Q: What does PBEsol give for the band of the antisymmetric Si-Cl stretch of Cl bonded to Si (3 modes per cell) at the reacting site after the step O-SiMe3* + Si2Cl6 → O-Si(SiCl3)Cl2* + SiMe3Cl (earlier: SiMe3(NMe2) binds at O-H and loses NMe2 as HNMe2; SiCl3 = trichlorosilyl) on OH-terminated α-cristobalite SiO<sub>2</sub>(101) with 4.9 single Si-OH groups per nm² (computational cell 1.6 nm² in area) (remark: the product may have lower forms)?
A: The bond length averaged over the stretching bonds is 2.043 Å.